Simulation summary

BC$_2$N (Pm, #6), orbitals: B C N / r2SCAN+rVV10 / monolayer CBM N(p) fraction: 27 %